First-principles data

Task: estimate the DFT-PBEsol result for Ge7SnSi2 [Imm2].
Answer: Ge7Si3–Ge7Sn3 mixing energy (Cm endmembers as reference) 18.44 meV atom⁻¹